Calculated properties

HSE06 on r2SCAN geometries predicts that an O atom (bonded to 2 In and 2 Zn; 3.20 Å from the defect) at an O vacancy (charge +2; the missing O was bonded to 2 In and 1 Zn; nearest metals In at 2.0 Å, In at 2.1 Å, Zn at 2.3 Å, Ga at 3.1 Å and Zn at 3.2 Å) in amorphous InGaZnO4 of low density (5.24 g/cm³) (remark: such values missed their lab check; a learned potential made the glass; includes a lasting rearrangement of the glass; the sign means little, as η is near 1) has a quadrupole coupling C_Q of ¹⁷O of -1.72 MHz.